Task: estimate the a learned potential, at 300 K with vibrations, on a structure that the potential relaxed and DFT didn't result for Ag2SnTe3 in Immm.
Answer: MLIP atomic volume at 300 K with phonon contributions 26.24 Å^3/atom

Task: estimate the a learned potential, at 300 K with vibrations, on a structure that the potential relaxed and DFT didn't result for In2Se5Tl4 in P2_1/c.
Answer: MLIP atomic volume at 300 K with phonon contributions 28.67 Å^3/atom

Task: estimate the a learned potential, at 300 K with vibrations, on a structure that the potential relaxed and DFT didn't result for MoTcP2 in P-6m2.
Answer: MLIP atomic volume at 300 K with phonon contributions 14.09 Å^3/atom

Q: What does a learned potential, at 300 K with vibrations, on a structure that the potential relaxed and DFT didn't give for Au5Pd3 in P-6m2?
A: The MLIP atomic volume at 300 K with phonon contributions is 16.08 Å^3/atom.